DFT-r2SCAN run on monoclinic CuAlAs2P2 (space group #5) finished: calculated smallest direct gap = 1.397 eV